First-principles data

RPBE on rescaled PBEsol geometries predicts that triangle-shaped islands containing 10 Ir adatoms each on a (111) terrace of iridium in #225 (unreconstructed, monolayer-high, unfaulted stacking, 6×6 supercell, one with A-type edges (square microfacets) and the other with B-type edges (triangular microfacets)) (remark: not checked against measurements; includes the corners and the periodic images) has an energy difference between A-step and B-step islands (EA − E_B) of 868 meV and an energy of the A-step island relative to the B-step island, per interatomic spacing along the perimeter of 64.7 meV.